{"formula": "SiH2CH3 adsorbed on the mixed nickel/silicon-terminated (111) face of NiSi already carrying 7.8 nickel adatoms per square nanometer", "case": "1.16 nm² cell", "xc": "RPBE//rev-vdW-DF2", "remark": "the same calculation in rev-vdW-DF2 missed its lab check on clean surfaces; a bond is so stretched that an adsorbate may be little more than its pieces; an adsorbed state may be short-lived", "E_form (ref. CH4(g), SiH4(g), H2(g)) [eV]": -0.75, "shift in adsorption energy vs. the clean surface (positive if weaker) [eV]": -0.60}
{"formula": "bixbyite Y2O3", "case": "zirconium dopant on an yttrium site, charge -1, on the Y site with 6 O at 2.25 to 2.33 Å, atom: O with 3 Y at 2.19 to 2.28 Å and 1 Zr at 2.74 Å, 2.7 Å from the defect", "xc": "PBEsol ΔSCF on r²SCAN geometries", "remark": "such values missed their lab check", "O 1s binding energy shift with respect to the pristine bulk [eV]": -0.74}
{"formula": "W2C", "sg": "P-31m", "case": "Re on W's site", "xc": "RPBE on r²SCAN geometries", "remark": "not checked against measurements", "solution energy of Re relative to bulk Re and bulk W [eV]": 0.50}
{"formula": "C", "sg": "Fd-3m", "case": "boron interstitial defect, net spin 0 μB at charge -1 and 1 μB at charge -2, in a metastable form at charge -1", "xc": "HSE06", "remark": "the same atoms are lower as another defect; such values missed their lab check", "structural relaxation energy of the q = -1 state from the atomic positions of the q = -2 state [eV]": 0.26, "Huang–Rhys factor in charge state -1, starting from the geometry of charge state -2": 4.5, "effective phonon energy ħΩ in charge state -1, along the -1/-2 configuration coordinate [meV]": 57, "structural relaxation energy of the q = -2 state from the atomic positions of the q = -1 state [eV]": 0.32, "Huang–Rhys factor in charge state -2, starting from the geometry of charge state -1": 4.5, "effective phonon energy ħΩ in charge state -2, along the -1/-2 configuration coordinate [meV]": 70}
{"formula": "monoclinic ZrO2", "sg": "P21/c", "case": "Ga on Zr's site next to N on O's site, charge +3, at a 3-fold site of O, C1 symmetry", "xc": "RPBE at r²SCAN's lattice", "defect bond length d_N-O (shortest) [angstrom]": 1.309}
{"formula": "a Ga vacancy near the interface of Al2SiO5 on GaN(0001)", "case": "4.1 Å into the GaN from interface 2, the N face, (000-1), of GaN against Al2SiO5, at a site bonded to 4 N", "xc": "r2SCAN", "remark": "one site in one model; a nearby site is lower; a lower state of another sort isn't counted; the same calculation in HSE06 missed its lab check", "Fermi level position above the GaN VBM where the stable charge state changes between -2 and -3 [eV]": 1.81}
{"formula": "gas-phase ligand exchange Nb((CH3)3CN)(N(CH3)2)3 + SiH2I2 → Nb((CH3)3CN)(N(CH3)2)2I + SiH2IN(CH3)2", "xc": "PBE0-D3(BJ)//ωB97X-D3(BJ)", "remark": "not checked against measurements", "H(TS) − ΣH(isolated starting reactants) at 298 K for step 2 of 2 on the singlet path [kJ/mol]": -46.6}
{"formula": "(Y, W) co-doped monoclinic Hf0.5Zr0.5O2 (P21/c) with 6.25% Y and 3.12% W on the cation sites", "case": "stress-free, one quasi-random Zr15Hf14Y2WO64 cell", "xc": "r²SCAN+rVV10", "remark": "not checked against measurements", "ε∞ (mean)": 4.77}
{"formula": "amorphous In-Zn oxide (In:Zn = 1:5)", "case": "O atom (bonded to 4 Zn; 2.74 Å from the defect) at interstitial H (charge -1; as H on metal; nearest metals Zn at 1.6 Å, Zn at 1.9 Å, Zn at 2.1 Å, Zn at 3.0 Å and Zn at 3.1 Å)", "xc": "HSE06 on r²SCAN geometries", "remark": "such values missed their lab check; a learned potential made the glass; usually not the lowest form at this charge; the sign means little, as η is near 1", "¹⁷O quadrupolar coupling constant C_Q [MHz]": 1.21}
{"formula": "GaN in the NaCl (B1) structure containing 16.7% zinc and 16.7% germanium on the metal sites", "case": "stress-free, one quasi-random Ga32Zn8Ge8N48 cell", "xc": "PBEsol", "remark": "not checked against measurements", "unit-cell parameter a [angstrom]": 4.232}
{"formula": "amorphous Ga-Zn mixed oxide with a molar Ga-to-Zn ratio of 1:1", "case": "Ga atom (bonded to 4 O; 3.36 Å from the defect) at an O vacancy holding one H (charge +1; as H on metal; the missing O was bonded to 2 Ga and 1 Zn; nearest metals Ga at 1.8 Å, Zn at 2.1 Å, Ga at 2.8 Å, Zn at 2.9 Å and Ga at 3.2 Å)", "xc": "LAK on r²SCAN geometries", "remark": "such values missed their lab check; a learned potential made the glass", "⁷¹Ga C_Q [MHz]": -17.7}
{"formula": "bare wurtzite ZnO(10-10)", "case": "reaction Si2Cl6 → SiCl3* + SiCl3* (dissociative adsorption; SiCl3 = trichlorosilyl), 1.34 nm² cell", "xc": "transition-state theory on r²SCAN+rVV10", "remark": "this method missed its lab check on barriers", "base-10 logarithm of the rate constant (s⁻¹) at 100 °C, with the adsorbed state as the initial state": 8.2, "base-10 logarithm of the rate constant (s⁻¹) at 200 °C, with the adsorbed state as the initial state": 9.2, "base-10 logarithm of the rate constant (s⁻¹) at 300 °C, with the adsorbed state as the initial state": 9.8, "base-10 logarithm of the rate constant (s⁻¹) at 400 °C, with the adsorbed state as the initial state": 10.2}
{"formula": "reaction Rh(CH2CHCHCH2)(Cp)* → Rh(CH2CHCHCH)(Cp)* + H* on Rh(111) precovered with 1.9 (Cp) per nm²", "case": "1.57 nm² cell", "xc": "harmonic transition-state theory on r²SCAN+rVV10//rev-vdW-DF2", "remark": "the same calculation in rev-vdW-DF2 missed its lab check on clean surfaces' barriers; an adsorbate's ring lies on the surface, and has nearly left its metal; an adsorbed state may be short-lived; the slab's lower magnetic state isn't used; may be too fast, as any rise to the separated fragments isn't counted", "log10(kf/s⁻¹) at 200 °C": 8.9, "log10(kf/s⁻¹) at 300 °C": 9.6, "log10(kf/s⁻¹) at 400 °C": 10.1}
{"formula": "amorphous InGaZnO4 surface at a coverage of 6.9 OH per nm²", "case": "intact adsorbed RuCp2, coverage 0.86 per nm²", "xc": "r²SCAN on r²SCAN+rVV10 geometries", "remark": "one small patch, and a learned potential made the glass; the surface is metastable, as it has a lower form", "vacuum-level shift upon adsorption (vs. the adsorbate-free surface) [eV]": -0.31}
{"formula": "the gas-phase ligand exchange SiH2I2 + SiF4 → SiHFI2 + SiHF3", "xc": "ωB97X-D3(BJ)", "Si–H bond distance (reacting bond, first reactant) [angstrom]": 1.48, "Mayer bond order of the reacting Si-H bond in the first reactant": 0.94, "Hirshfeld charge of Si in the first reactant [e]": 0.24, "internuclear distance of the reacting Si–F bond in the second reactant [angstrom]": 1.57, "Si–F Mayer bond order in the second reactant (reacting bond)": 1.20, "Hirshfeld charge of the silicon atom in the second reactant [e]": 0.69}
{"formula": "clean Mo(110)", "case": "ordered monolayer of the sulfonic acid C10H5F17O3S (R-SO3H → RSO3* + ½ H2, R = 1H,1H,2H,2H-perfluorodecyl), 2.38 molecules per nm², 1 per cell", "xc": "BEEF-vdW on rev-vdW-DF2 geometries", "remark": "this kind of calculation missed its lab check; such changes were mostly too negative", "coating-induced work function change [eV]": -1.23}
{"formula": "hydroxylated α-Al2O3(0001), with 15.3 bridging OH per nm²", "case": "band of the O-H stretch of weakly hydrogen-bonded OH bonded to two Al (the lower in wavenumber of 2 such; 2 modes per cell) at the reacting site after the step Ru(chd)(CO)3 → Ru(chd)(CO)2* + CO (chd = 1,3-cyclohexadiene), 1.4 nm² cell", "xc": "r²SCAN+rVV10", "remark": "the product may have lower forms", "mean length of the bonds involved in the stretch [angstrom]": 0.962, "Cartesian interatomic force constant along the bond [eV/Å²]": 48.0, "H···C hydrogen bond distance [angstrom]": 2.35}
{"formula": "amorphous Si2N2O (NH2: 1.7 nm⁻², OH: 3.4 nm⁻², NH: 3.4 nm⁻²)", "case": "F atom (in CF2; bonded to C; one of 2 alike) of reacted CF2 (inserted into a surface Si-N bond), coverage 0.85 per nm²", "xc": "HSE06 ΔSCF on r²SCAN+rVV10 geometries", "remark": "its lab check passed, but had no case like this; one small patch, and a learned potential made the glass; the surface is metastable, as it has a lower form; other products may be lower", "binding energy Eb of the fluorine 1s level with respect to the vacuum level of the surface without adsorbates (calibrated to one measured line) [eV]": 691.14}
{"formula": "aluminum and gadolinium co-doped monoclinic HfO2 (P21/c) on 6.25% and 6.25% of cation sites respectively, with 3.12% of O sites vacant for charge compensation", "case": "stress-free, one quasi-random Hf28Al2Gd2O62 cell", "xc": "HSE06", "remark": "not checked against measurements", "ε∞ (mean)": 4.12}
{"formula": "gaseous SiHF", "case": "name: fluorosilylene", "xc": "binary-encounter-Bethe (BEB) theory on G0W0 levels//ωB97X-D3(BJ)", "remark": "not checked against measurements", "Maxwell-averaged electron ionisation rate coefficient ⟨σv⟩ at Te = 2 eV [m³/s]": 1.8e-16, "Maxwell-averaged electron ionisation rate coefficient ⟨σv⟩ at Te = 3 eV [m³/s]": 1.3e-15, "Maxwell-averaged electron ionisation rate coefficient ⟨σv⟩ at Te = 5 eV [m³/s]": 7.4e-15, "Maxwell-averaged electron ionisation rate coefficient ⟨σv⟩ at Te = 10 eV [m³/s]": 3.5e-14}
{"formula": "GeS2 in the amorphous state", "case": "reaction Ge-S + HBr → Ge-Br + H-S of one molecule with one Ge-S bond, at one 2.35 Å bond picked for a low transition state, with the attacked Ge bonded to 2 S, and the leaving S to 2 Ge at an angle of 83° to the bond, with the molecule beside it, before it reacts", "xc": "r²SCAN+rVV10", "remark": "a learned potential made the glass", "interatomic distance from the attacked Ge center to the leaving-group S [angstrom]": 2.36, "distance of the molecule's bromine atom from the attacked germanium atom [angstrom]": 2.80, "interatomic distance between the reacting molecule's Br and the migrating H [angstrom]": 1.49, "r(leaving S···transferred H) [angstrom]": 3.06}
{"formula": "a-InGaZnO (In:Ga:Zn = 5:1:3)", "case": "O atom (bonded to 1 In and 2 Ga; 3.13 Å from the defect) at interstitial H (charge +1; as a hydroxyl; nearest metals In at 2.5 Å, Ga at 2.5 Å, Zn at 2.9 Å, In at 2.9 Å and In at 3.1 Å)", "xc": "r2SCAN", "remark": "such values missed their lab check; a learned potential made the glass; includes a lasting rearrangement of the glass", "¹⁷O quadrupolar coupling constant C_Q [MHz]": 5.22, "ηQ": 0.51}
{"formula": "amorphous Ga-Zn oxide (Ga:Zn = 5:1)", "case": "Ga atom (bonded to 4 O; 3.82 Å from the defect) at an O vacancy holding two H (charge +2; as one H on metal and a hydroxyl; the missing O was bonded to 3 Ga; nearest metals Ga at 1.8 Å, Ga at 1.8 Å, Ga at 2.5 Å, Ga at 3.3 Å and Ga at 3.4 Å)", "xc": "HSE06 on r²SCAN geometries", "remark": "such values missed their lab check; a learned potential made the glass", "⁷¹Ga C_Q [MHz]": -21.8}
{"formula": "distorted cubic TaN(100) without adsorbates", "case": "Cl atom (bonded to W, and to Ta of the surface; Cl-W 2.43 Å, Cl-surface Ta 2.41 Å; one of 2 alike) of intact adsorbed WCl5, coverage 0.65 per nm²", "xc": "r²SCAN on r²SCAN+rVV10 geometries", "remark": "the thin slab distorts; the surface is metastable, as it has a lower form", "Q_Bader of Cl (ground state) [e]": -0.56, "net Bader charge of the core-ionized chlorine atom, core-hole charge included [e]": -0.03, "adsorbate Bader electron gain in the core-hole state (overstates charge transfer)": 0.67}